First-principles data

Crystal; Symmetry; System; Method; Binding energy (positive if they attract) (Si_Hf(0) + H_i(+1) → Si_Hf–H_i(+1)) [eV]; Binding energy (positive if they attract) (Si_Hf(0) + H_i(-1) → Si_Hf–H_i(-1)) [eV]
monoclinic HfO2; P2_1/c; Si–H complex (Si(Hf)–H(i)); hybrid DFT (HSE06); 0.70; 1.87